DFT results

ScZr2Mn (I4/mmm)
functional: r²SCAN
unscreened Drude ħω_p: 2.46 eV
minimum unscreened ħω_p over polarizations: 2.24 eV
lowest plasmon energy ħω_pl: 15.01 eV
plasmonic FOM (−Re ε/Im ε) at 633 nm: 0.11
solar energy absorption of an opaque layer: 39 %
visible light transmittance of a 10 nm film: 19 %